Simulation summary

crystal  space group  system  theory  bulk modulus B0 [GPa]  expt.
HfCo2Ge  P4/mmm  -  MACE-MPA-0 (machine-learned potential)  146  -
In2PSb  P-4m2  -  PBEsol  52  -
monoclinic Hf3Zr3C2N2  Pm, #6  1/1 superlattice  PET-OMat-S (machine-learned potential)  168  -
zinc-blende GaP  F-43m  -  GFN1-xTB (tight binding)  69  bulk modulus 91.43 GPa